Simulation summary

1. 1L-MoS2/1L-WS2/1L-MoS2 (AbA CaC AbA), site order bottom to top, uppercase = anion, coherently strained layers: rev-vdW-DF2 with spin-orbit coupling (remark: not checked against measurements) calculated electronic band gap 1.04 eV
2. anatase TiO2 co-doped with 1 Al substituting for Ti and 1 interstitial Li per 16 formula units, most stable of the configurations tested, unstressed, C2 space group: DD-PBE0 on r²SCAN+rVV10 geometries (remark: not checked against measurements) calculated electronic band gap 3.56 eV
3. tetragonal (P42/nmc) Hf0.5Zr0.5O2 with La on 6.25% of the cation sites and compensating vacancies on 1.56% of the O sites, clamped to the polar phase's (111) plane at -3% biaxial strain, in its own lowest orientation, one quasi-random Hf15Zr15La2O63 cell: HSE06 on r²SCAN+rVV10 geometries (remark: not checked against measurements; the tetragonal cell is distorted, and is tetragonal only on average) calculated electronic band gap (counting any defect levels) 5.51 eV
4. tetragonal (P42/nmc) HfO2 with Cd on 9.38% of the cation sites and compensating vacancies on 4.69% of the O sites, stress-free, one quasi-random Hf29Cd3O61 cell: HSE06 on r²SCAN+rVV10 geometries (remark: not checked against measurements; the tetragonal cell is distorted, and is tetragonal only on average) calculated electronic band gap (counting any defect levels) 5.11 eV
5. layered hexagonal (held flat) Ga0.75Sc0.25N with Lu on 8.33% of the cation sites, stress-free, one quasi-random Ga32Sc12Lu4N48 cell: r²SCAN+rVV10 (remark: the same calculation in HSE06 missed its lab check) calculated electronic band gap (counting any defect levels) 1.85 eV
6. HfO2:Gd,Nb (3.12 and 3.12 cat%, respectively) in the monoclinic P21/c phase, 0 GPa, Hf30GdNbO64 quasirandom supercell, single configuration: DFT-HSE06 (remark: not checked against measurements; 4f levels left out) calculated electronic band gap (counting any defect levels) 4.58 eV
7. tellurium-doped o-HfO2 (Pbcn), dopant content 3.12% of cation sites, 0 GPa, Hf31TeO64 quasirandom supercell, single configuration: HSE06 on r²SCAN+rVV10 geometries (remark: not checked against measurements) calculated electronic band gap (counting any defect levels) 4.69 eV
8. wurtzite GaN with Ca on 16.7% of the cation sites and Si on 16.7% of the cation sites, stress-free, one quasi-random Ga32Ca8Si8N48 cell: DFT-r2SCAN (remark: the same calculation in HSE06 missed its lab check) calculated electronic band gap (counting any defect levels) 1.78 eV
9. boron-doped Al0.75Sc0.25N, hexagonal BN-like polymorph with planarity enforced, 12.5% cation-site doping, 0 GPa, Al30Sc12B6N48 quasirandom supercell, single configuration: r²SCAN+rVV10 (remark: the same calculation in HSE06 missed its lab check) calculated electronic band gap (counting any defect levels) 2.03 eV
10. GaN with dual cation substitution by Ca (33.3%) and Ta (16.7%) in the layered-hexagonal (h-BN-type) phase, layers held planar, 0 GPa, Ga24Ca16Ta8N48 quasirandom supercell, single configuration: DFT-r2SCAN (remark: the same calculation in HSE06 missed its lab check) calculated electronic band gap (counting any defect levels) 1.73 eV
11. Ce-substituted Pbca HfO2 (antipolar orthorhombic), Ce/(all cations) = 6.25%, epitaxially strained to the (111) plane of the polar phase at -3% biaxial strain, in its own lowest-energy orientation, single Hf30Ce2O64 SQS: HSE06 on r²SCAN+rVV10 geometries (remark: not checked against measurements) calculated electronic band gap (counting any defect levels) 4.34 eV
12. ZrO2:In,Nb (6.25 and 6.25 cat%, respectively) in the monoclinic P21/c phase, 0 GPa, Zr28In2Nb2O64 quasirandom supercell, single configuration: HSE06 on r²SCAN+rVV10 geometries (remark: not checked against measurements) calculated electronic band gap (counting any defect levels) 4.61 eV
13. Ca-substituted perovskite BaZrO3 (1 Ca on Ba sites per 8 formula units), stress-free, space group Pm: HSE06 on r²SCAN+rVV10 geometries (remark: not checked against measurements) calculated electronic band gap 4.83 eV
14. wurtzite GaN co-doped with Mg (4.17% of cation sites) and Nb (2.08% of cation sites), 0 GPa, Ga45Mg2NbN48 quasirandom supercell, single configuration: r²SCAN+rVV10 (remark: the same calculation in HSE06 missed its lab check) calculated electronic band gap (counting any defect levels) 2.33 eV
15. Dy-substituted wurtzite AlN (4.17% cation-site substitution), 0 GPa, one Al46Dy2N48 quasirandom supercell, spatially uniform +P to −P switching through P6_3/mmc: HSE06 on r²SCAN+rVV10 geometries (remark: 4f levels left out) calculated electronic band gap (at the transition state) 4.36 eV
16. P42/nmc tetragonal Hf0.5Zr0.5O2, Zn on 9.38% of cation sites, compensating O vacancies on 4.69% of O sites, 0 GPa, Zr15Hf14Zn3O61 quasirandom supercell, single configuration: DFT-HSE06 (remark: not checked against measurements; the tetragonal cell is distorted, and is tetragonal only on average) calculated electronic band gap (counting any defect levels) 5.49 eV
17. La-substituted polar orthorhombic Hf0.5Zr0.5O2 with La on 12.5% of cation sites and 3.12% of the O sites vacant to compensate it, 0 GPa, Hf14Zr14La4O62 quasirandom supercell, single configuration: HSE06 on r²SCAN+rVV10 geometries (remark: not checked against measurements) calculated electronic band gap (counting any defect levels) 5.36 eV
18. P21/c Hf0.5Zr0.5O2 with 12.5% of the cations replaced by Al, charge-balanced by O vacancies at 3.12% site concentration, epitaxially strained to the (001) plane of the polar phase at -2% biaxial strain, in its own lowest-energy orientation, single Hf14Zr14Al4O62 SQS: HSE06 on r²SCAN+rVV10 geometries (remark: not checked against measurements) calculated electronic band gap (counting any defect levels) 5.38 eV
19. Y-substituted wurtzite GaN (8.33% cation-site substitution), (0001) film, -3% epitaxial strain, one Ga44Y4N48 SQS supercell: HSE06 on r²SCAN+rVV10 geometries (remark: this method missed its lab check) calculated electronic band gap (counting any defect levels) 3.33 eV
20. Zn-substituted wurtzite BeO (16.7% cation-site substitution), 0 GPa, Be40Zn8O48 quasirandom supercell, single configuration: DFT-HSE06 (remark: this method missed its lab check) calculated electronic band gap (counting any defect levels) 6.74 eV
21. HfO2 in the tetragonal P42/nmc phase with 3.12% lutetium and 3.12% niobium substitution on the cation sublattice, 0 GPa, Hf30LuNbO64 quasirandom supercell, single configuration: DFT-PBEsol (remark: not checked against measurements) calculated electronic band gap (counting any defect levels) 3.31 eV
22. gadolinium- and titanium-doped Pca2_1 HfO2 with the two dopants on 12.5% and 6.25% of the cation sites respectively and 3.12% of the O sites vacant for charge compensation, 0 GPa, Hf26Gd4Ti2O62 quasirandom supercell, single configuration: DFT-HSE06 (remark: not checked against measurements; the polar phase is strongly distorted; 4f levels left out) calculated electronic band gap (counting any defect levels) 4.70 eV
23. P42/nmc tetragonal HfO2, Fe on 18.8% of cation sites, compensating O vacancies on 4.69% of O sites, 0 GPa, Hf26Fe6O61 quasirandom supercell, single configuration: HSE06 on r²SCAN+rVV10 geometries (remark: not checked against measurements; the tetragonal cell is distorted, and is tetragonal only on average) calculated electronic band gap (counting any defect levels) 3.53 eV
24. P21/c ZrO2 with 18.8% of the cations replaced by La, charge-balanced by O vacancies at 4.69% site concentration, 0 GPa, Zr26La6O61 quasirandom supercell, single configuration: HSE06 on r²SCAN+rVV10 geometries (remark: not checked against measurements) calculated electronic band gap (counting any defect levels) 5.28 eV